According to LDA, polar orthorhombic (Pca21) Hf0.5Zr0.5O2 with uncompensated vacancies on 1.56% of the O sites ((111) film at -2% biaxial strain, one quasi-random Hf16Zr16O63 cell, uniform polarization reversal with the polar and spacer layers swapping roles) (remark: the same calculation in r2SCAN+rVV10 missed its lab check; real films switch at far lower fields) has a theoretical intrinsic coercivity from the steepest slope of the polarization-reversal path, forward of 11.8 MV/cm and an intrinsic coercive field for backward switching, from the steepest slope of the energy path of 8.9 MV/cm.
According to LDA, Mg/Ge co-substituted wurtzite AlN with cation-site fractions of 12.5% Mg and 12.5% Ge (σ = 0, Al$_{36}$Mg$_{6}$Ge$_{6}$N$_{48}$ SQS (one configuration), homogeneous P reversal, wurtzite → h-BN-like → inverted wurtzite) (remark: the same calculation in r2SCAN+rVV10 missed its lab check; real films switch at far lower fields) has a theoretical intrinsic coercivity from the steepest slope of the polarization-reversal path, forward of 28.1 MV/cm and an intrinsic coercive field for backward switching, from the steepest slope of the energy path of 27.7 MV/cm.
At the r2SCAN level, polar o-HfO$_{2}$ with 12.5% of the cations replaced by Al and 3.12% of the O sites left vacant as compensation ((001) film, -2% biaxial strain, Hf$_{28}$Al$_{4}$O$_{62}$ SQS cell, homogeneous polarization switching via Pbcm with O crossing the cation planes) (remark: the same calculation in r2SCAN+rVV10 missed its lab check; a more distorted form of the stress-free polar phase is lower; real films switch at far lower fields) shows a theoretical intrinsic coercivity from the steepest slope of the polarization-reversal path, forward of 19.5 MV/cm and an intrinsic coercive field for backward switching, from the steepest slope of the energy path of 18.8 MV/cm.
At the PBEsol level, polar Pca2₁ ZrO$_{2}$ with cation-site fractions of 6.25% Ba and 12.5% Ta (all stresses relaxed to zero, one SQS model Zr$_{26}$Ta$_{4}$Ba$_{2}$O$_{64}$, homogeneous (not domain-wall) switching with polar and spacer layers swapped) (remark: the same calculation in r2SCAN+rVV10 missed its lab check; real films switch at far lower fields) shows a theoretical intrinsic coercivity from the steepest slope of the polarization-reversal path, forward of 9.7 MV/cm and an intrinsic coercive field for backward switching, from the steepest slope of the energy path of 8.8 MV/cm.
According to LDA, Mg/Si co-substituted wurtzite GaN with cation-site fractions of 16.7% Mg and 16.7% Si ((0001) film, 0% biaxial strain, Ga$_{32}$Mg$_{8}$Si$_{8}$N$_{48}$ SQS cell, homogeneous polarization switching via the h-BN-like structure) (remark: the same calculation in r2SCAN+rVV10 missed its lab check; real films switch at far lower fields) has a theoretical intrinsic coercivity from the steepest slope of the polarization-reversal path, forward of 42.2 MV/cm and an intrinsic coercive field for backward switching, from the steepest slope of the energy path of 42.6 MV/cm.
According to r2SCAN+rVV10, wurtzite AlN with Be on 16.7% of the cation sites and Sn on 16.7% of the cation sites (stress-free, one quasi-random Al32Be8Sn8N48 cell, uniform polarization reversal through the layered hexagonal structure) (remark: this method missed its lab check; real films switch at far lower fields) has a theoretical intrinsic coercivity from the steepest slope of the polarization-reversal path, forward of 28.6 MV/cm and an intrinsic coercive field for backward switching, from the steepest slope of the energy path of 27.8 MV/cm.
At the r2SCAN level, Zn/Sn co-substituted wurtzite GaN with cation-site fractions of 25% Zn and 25% Sn (σ = 0, Ga$_{24}$Zn$_{12}$Sn$_{12}$N$_{48}$ SQS (one configuration), homogeneous P reversal, wurtzite → h-BN-like → inverted wurtzite) (remark: the same calculation in r2SCAN+rVV10 missed its lab check; real films switch at far lower fields) shows a theoretical intrinsic coercivity from the steepest slope of the polarization-reversal path, forward of 29.1 MV/cm and an intrinsic coercive field for backward switching, from the steepest slope of the energy path of 29.1 MV/cm.
At the r2SCAN level, polar o-ZrO$_{2}$ with 6.25% of the cations replaced by Tb and 1.56% of the O sites left vacant as compensation (fully relaxed, one Zr$_{30}$Tb$_{2}$O$_{63}$ SQS, uniform shift-across (SA) switching path through Pbcm, O passing through the cation planes) (remark: the same calculation in r2SCAN+rVV10 missed its lab check; real films switch at far lower fields) shows a theoretical intrinsic coercivity from the steepest slope of the polarization-reversal path, forward of 16.1 MV/cm and an intrinsic coercive field for backward switching, from the steepest slope of the energy path of 14.8 MV/cm.
According to LDA, polar orthorhombic (Pca21) ZrO2 with Ge on 6.25% of the cation sites and Sn on 6.25% of the cation sites (stress-free, one quasi-random Zr28Ge2Sn2O64 cell, uniform polarization reversal with oxygen crossing the cation planes, through Pbcm) (remark: the same calculation in r2SCAN+rVV10 missed its lab check; real films switch at far lower fields) has a theoretical intrinsic coercivity from the steepest slope of the polarization-reversal path, forward of 15.9 MV/cm and an intrinsic coercive field for backward switching, from the steepest slope of the energy path of 16.5 MV/cm.
According to LDA, Ga/La co-substituted wurtzite AlN with cation-site fractions of 16.7% Ga and 16.7% La (σ = 0, Al$_{32}$Ga$_{8}$La$_{8}$N$_{48}$ SQS (one configuration), homogeneous P reversal, wurtzite → h-BN-like → inverted wurtzite) (remark: the same calculation in r2SCAN+rVV10 missed its lab check; real films switch at far lower fields) has a theoretical intrinsic coercivity from the steepest slope of the polarization-reversal path, forward of 38.5 MV/cm and an intrinsic coercive field for backward switching, from the steepest slope of the energy path of 35.1 MV/cm.
At the r2SCAN level, Be/Ti co-substituted wurtzite AlN with cation-site fractions of 25% Be and 25% Ti (σ = 0, Al$_{24}$Be$_{12}$Ti$_{12}$N$_{48}$ SQS (one configuration), homogeneous P reversal, wurtzite → h-BN-like → inverted wurtzite) (remark: the same calculation in r2SCAN+rVV10 missed its lab check; real films switch at far lower fields) shows a theoretical intrinsic coercivity from the steepest slope of the polarization-reversal path, forward of 13.2 MV/cm and an intrinsic coercive field for backward switching, from the steepest slope of the energy path of 11.1 MV/cm.
According to r2SCAN+rVV10, polar Pca2₁ Hf$_{0.5}$Zr$_{0.5}$O$_{2}$ with anion-site N at 3.12% and charge-compensating O vacancies at 1.56% of the O sites ((111) thin film, in-plane biaxial strain +2%, one Hf$_{16}$Zr$_{16}$O$_{61}$N$_{2}$ quasirandom supercell, homogeneous ferroelectric switching along the polar/spacer layer-exchange path) (remark: this method missed its lab check; real films switch at far lower fields) has a theoretical intrinsic coercivity from the steepest slope of the polarization-reversal path, forward of 8.8 MV/cm and an intrinsic coercive field for backward switching, from the steepest slope of the energy path of 5.6 MV/cm.
According to LDA, wurtzite ZnO with Cd on 8.33% of the cation sites ((0001) film at +2% biaxial strain, one quasi-random Zn44Cd4O48 cell, uniform polarization reversal through the layered hexagonal structure) (remark: the same calculation in r2SCAN+rVV10 missed its lab check; real films switch at far lower fields) has a theoretical intrinsic coercivity from the steepest slope of the polarization-reversal path, forward of 20.4 MV/cm and an intrinsic coercive field for backward switching, from the steepest slope of the energy path of 20.4 MV/cm.
According to LDA, polar orthorhombic (Pca21) ZrO2 with Sc on 6.25% of the cation sites and H on 3.12% of the anion sites (stress-free, one quasi-random Zr30Sc2O62H2 cell, uniform polarization reversal through the tetragonal structure) (remark: the same calculation in r2SCAN+rVV10 missed its lab check; real films switch at far lower fields) has a theoretical intrinsic coercivity from the steepest slope of the polarization-reversal path, forward of 10.3 MV/cm and an intrinsic coercive field for backward switching, from the steepest slope of the energy path of 9.4 MV/cm.
According to r2SCAN, Be/Ge co-substituted wurtzite AlN with cation-site fractions of 25% Be and 25% Ge (σ = 0, Al$_{24}$Be$_{12}$Ge$_{12}$N$_{48}$ SQS (one configuration), homogeneous P reversal, wurtzite → h-BN-like → inverted wurtzite) (remark: the same calculation in r2SCAN+rVV10 missed its lab check; real films switch at far lower fields) has a theoretical intrinsic coercivity from the steepest slope of the polarization-reversal path, forward of 37.1 MV/cm and an intrinsic coercive field for backward switching, from the steepest slope of the energy path of 37.2 MV/cm.
At the r2SCAN level, polar o-Hf$_{0.75}$Zr$_{0.25}$O$_{2}$ with 6.25% of the cations replaced by La and 1.56% of the O sites left vacant as compensation (no applied stress, one quasirandom Hf$_{23}$Zr$_{7}$La$_{2}$O$_{63}$ supercell, single-domain homogeneous reversal by way of the T phase (P4_2/nmc)) (remark: the same calculation in r2SCAN+rVV10 missed its lab check; the tetragonal structure is distorted; real films switch at far lower fields) shows a theoretical intrinsic coercivity from the steepest slope of the polarization-reversal path, forward of 17.6 MV/cm and an intrinsic coercive field for backward switching, from the steepest slope of the energy path of 8.2 MV/cm.
According to r2SCAN, polar o-HfO$_{2}$ with 3.12% of the cations replaced by Be and 1.56% of the O sites left vacant as compensation ((001) film, +2% biaxial strain, Hf$_{31}$BeO$_{63}$ SQS cell, homogeneous polarization switching via Pbcm with O crossing the cation planes) (remark: the same calculation in r2SCAN+rVV10 missed its lab check; real films switch at far lower fields) has a theoretical intrinsic coercivity from the steepest slope of the polarization-reversal path, forward of 26.3 MV/cm and an intrinsic coercive field for backward switching, from the steepest slope of the energy path of 16.7 MV/cm.
At the PBEsol level, polar o-Hf$_{0.5}$Zr$_{0.5}$O$_{2}$ with 6.25% of the cations replaced by Ba and 3.12% of the O sites left vacant as compensation ((111) film, 0% biaxial strain, Hf$_{15}$Zr$_{15}$Ba$_{2}$O$_{62}$ SQS cell, homogeneous polarization switching via Pbcm with O crossing the cation planes) (remark: the same calculation in r2SCAN+rVV10 missed its lab check; real films switch at far lower fields) shows a theoretical intrinsic coercivity from the steepest slope of the polarization-reversal path, forward of 18.2 MV/cm and an intrinsic coercive field for backward switching, from the steepest slope of the energy path of 16.0 MV/cm.
At the r2SCAN+rVV10 level, Mg/Hf co-substituted wurtzite GaN with cation-site fractions of 16.7% Mg and 16.7% Hf ((0001) film, 0% biaxial strain, Ga$_{32}$Mg$_{8}$Hf$_{8}$N$_{48}$ SQS cell, homogeneous polarization switching via the h-BN-like structure) (remark: this method missed its lab check; real films switch at far lower fields) shows a theoretical intrinsic coercivity from the steepest slope of the polarization-reversal path, forward of 27.6 MV/cm and an intrinsic coercive field for backward switching, from the steepest slope of the energy path of 27.9 MV/cm.
At the PBEsol level, Li/Hf co-substituted wurtzite GaN with cation-site fractions of 8.33% Li and 16.7% Hf (σ = 0, Ga$_{36}$Hf$_{8}$Li$_{4}$N$_{48}$ SQS (one configuration), homogeneous P reversal, wurtzite → h-BN-like → inverted wurtzite) (remark: the same calculation in r2SCAN+rVV10 missed its lab check; real films switch at far lower fields) shows a theoretical intrinsic coercivity from the steepest slope of the polarization-reversal path, forward of 21.0 MV/cm and an intrinsic coercive field for backward switching, from the steepest slope of the energy path of 22.6 MV/cm.
At the r2SCAN+rVV10 level, polar Pca2₁ ZrO$_{2}$ with cation-site fractions of 3.12% Ge and 3.12% Ti (all stresses relaxed to zero, one SQS model Zr$_{30}$GeTiO$_{64}$, homogeneous (not domain-wall) switching with polar and spacer layers swapped) (remark: this method missed its lab check; real films switch at far lower fields) shows a theoretical intrinsic coercivity from the steepest slope of the polarization-reversal path, forward of 6.8 MV/cm and an intrinsic coercive field for backward switching, from the steepest slope of the energy path of 7.5 MV/cm.
At the LDA level, polar o-Hf$_{0.5}$Zr$_{0.5}$O$_{2}$ with 3.12% of the cations replaced by Zn and 1.56% of the O sites left vacant as compensation ((111) thin film, in-plane biaxial strain -2%, one Zr$_{16}$Hf$_{15}$ZnO$_{63}$ quasirandom supercell, homogeneous ferroelectric switching along the polar/spacer layer-exchange path) (remark: the same calculation in r2SCAN+rVV10 missed its lab check; real films switch at far lower fields) shows a theoretical intrinsic coercivity from the steepest slope of the polarization-reversal path, forward of 9.4 MV/cm and an intrinsic coercive field for backward switching, from the steepest slope of the energy path of 6.0 MV/cm.
At the r2SCAN+rVV10 level, polar orthorhombic (Pca21) ZrO2 with Er on 6.25% of the cation sites and compensating vacancies on 1.56% of the O sites ((001) film at -2% biaxial strain, one quasi-random Zr30Er2O63 cell, uniform polarization reversal with oxygen crossing the cation planes, through Pbcm) (remark: this method missed its lab check; real films switch at far lower fields) shows a theoretical intrinsic coercivity from the steepest slope of the polarization-reversal path, forward of 17.2 MV/cm and an intrinsic coercive field for backward switching, from the steepest slope of the energy path of 15.3 MV/cm.
According to PBEsol, polar orthorhombic (Pca21) ZrO2 with Mg on 3.12% of the cation sites and Ta on 6.25% of the cation sites (stress-free, one quasi-random Zr29Ta2MgO64 cell, uniform polarization reversal with oxygen crossing the cation planes, through Pbcm) (remark: the same calculation in r2SCAN+rVV10 missed its lab check; real films switch at far lower fields) has a theoretical intrinsic coercivity from the steepest slope of the polarization-reversal path, forward of 14.2 MV/cm and an intrinsic coercive field for backward switching, from the steepest slope of the energy path of 14.4 MV/cm.
At the r2SCAN level, polar orthorhombic (Pca21) ZrO2 with N on 3.12% of the anion sites and F on 3.12% of the anion sites (stress-free, Zr32O60N2F2 cell, uniform polarization reversal with oxygen crossing the cation planes, through Pbcm) (remark: the same calculation in r2SCAN+rVV10 missed its lab check; real films switch at far lower fields) shows a theoretical intrinsic coercivity from the steepest slope of the polarization-reversal path, forward of 14.9 MV/cm and an intrinsic coercive field for backward switching, from the steepest slope of the energy path of 14.3 MV/cm.
According to LDA, Mg/Zr co-substituted wurtzite AlN with cation-site fractions of 16.7% Mg and 16.7% Zr ((0001) film, +2% biaxial strain, Al$_{32}$Mg$_{8}$Zr$_{8}$N$_{48}$ SQS cell, homogeneous polarization switching via the h-BN-like structure) (remark: the same calculation in r2SCAN+rVV10 missed its lab check; real films switch at far lower fields) has a theoretical intrinsic coercivity from the steepest slope of the polarization-reversal path, forward of 12.9 MV/cm and an intrinsic coercive field for backward switching, from the steepest slope of the energy path of 12.2 MV/cm.
At the r2SCAN+rVV10 level, polar Pca2₁ HfO$_{2}$ with cation-site fractions of 6.25% Al and 3.12% W (fully relaxed, one Hf$_{29}$Al$_{2}$WO$_{64}$ SQS, uniform shift-across (SA) switching path through Pbcm, O passing through the cation planes) (remark: this method missed its lab check; real films switch at far lower fields) shows a theoretical intrinsic coercivity from the steepest slope of the polarization-reversal path, forward of 16.4 MV/cm and an intrinsic coercive field for backward switching, from the steepest slope of the energy path of 16.8 MV/cm.
At the r2SCAN level, polar o-HfO$_{2}$ with 6.25% of the cations replaced by Nd and 1.56% of the O sites left vacant as compensation ((001) film, -2% biaxial strain, Hf$_{30}$Nd$_{2}$O$_{63}$ SQS cell, homogeneous polarization switching via Pbcm with O crossing the cation planes) (remark: the same calculation in r2SCAN+rVV10 missed its lab check; real films switch at far lower fields) shows a theoretical intrinsic coercivity from the steepest slope of the polarization-reversal path, forward of 19.3 MV/cm and an intrinsic coercive field for backward switching, from the steepest slope of the energy path of 18.4 MV/cm.
According to PBEsol, Mg/Si co-substituted wurtzite AlN with cation-site fractions of 8.33% Mg and 8.33% Si ((0001) film, -1% biaxial strain, Al$_{40}$Mg$_{4}$Si$_{4}$N$_{48}$ SQS cell, homogeneous polarization switching via the h-BN-like structure) (remark: the same calculation in r2SCAN+rVV10 missed its lab check; real films switch at far lower fields) has a theoretical intrinsic coercivity from the steepest slope of the polarization-reversal path, forward of 39.9 MV/cm and an intrinsic coercive field for backward switching, from the steepest slope of the energy path of 39.4 MV/cm.
At the r2SCAN level, Pca2₁ Hf$_{0.5}$Zr$_{0.5}$O$_{2}$ with 6.25% La on cation sites and 3.12% H on anion sites (no applied stress, one quasirandom Hf$_{15}$Zr$_{15}$La$_{2}$O$_{62}$H$_{2}$ supercell, single-domain homogeneous reversal by way of the T phase (P4_2/nmc)) (remark: the same calculation in r2SCAN+rVV10 missed its lab check; real films switch at far lower fields) shows a theoretical intrinsic coercivity from the steepest slope of the polarization-reversal path, forward of 13.1 MV/cm and an intrinsic coercive field for backward switching, from the steepest slope of the energy path of 7.9 MV/cm.
According to r2SCAN+rVV10, polar orthorhombic (Pca21) Hf0.5Zr0.5O2 with Sr on 3.12% of the cation sites, compensating vacancies on 1.56% of the O sites and uncompensated vacancies on 1.56% of the O sites (stress-free, one quasi-random Zr16Hf15SrO62 cell, uniform polarization reversal with oxygen crossing the cation planes, through Pbcm) (remark: this method missed its lab check; real films switch at far lower fields) has a theoretical intrinsic coercivity from the steepest slope of the polarization-reversal path, forward of 16.3 MV/cm and an intrinsic coercive field for backward switching, from the steepest slope of the energy path of 16.4 MV/cm.
At the PBEsol level, polar Pca2₁ ZrO$_{2}$ with cation-site fractions of 6.25% La and 6.25% Nb (biaxially strained (0%) (001) film, single Zr$_{28}$La$_{2}$Nb$_{2}$O$_{64}$ SQS, coherent polarization reversal through the tetragonal structure) (remark: the same calculation in r2SCAN+rVV10 missed its lab check; real films switch at far lower fields) shows a theoretical intrinsic coercivity from the steepest slope of the polarization-reversal path, forward of 7.0 MV/cm and an intrinsic coercive field for backward switching, from the steepest slope of the energy path of 6.9 MV/cm.